DFT results

[DFT (r2SCAN)] CaLa₂Ni₄Ga₂ (C2/m, no. 12), (110) slab, d_slab = 7.6 Å: calculated bandgap = 0.00 eV
[DFT (r2SCAN)] Sc5Al3N8 (Pmmm) (remark: doubtful): relative permittivity ε_r (electronic contribution, averaged over directions) = 8.008, isotropically averaged refractive index n(λ → ∞) = 2.830
[DFT (PBEsol)] Sc5AlN6 (Pmmm), neutral Al vacancy, 48-atom cell, from the pure elements: formation energy = 7.34 eV
[PET-OMat-S+D3(BJ) (machine-learned potential)] Be₃Se₂S (C2/m, no. 12): G_VRH = 24.57 GPa, Hill Young's modulus E_H = 60.68 GPa, frequency of the highest optical mode at Γ in the computed cell = 602.8 1/cm, excess enthalpy over a mechanical mixture of P3̄m1 BeSe and P3̄m1 BeS = 2.600 meV/atom, ν (Hill average) = 0.235